First-principles data

Within r²SCAN with spin-orbit coupling, ΔSCF scaled to measurement, HfSrF$_{6}$ (Fm$\bar{3}$m, No. 225) (ion: Pb2+) is found to have a Pb²⁺ A-band absorption energy of 6.53 eV.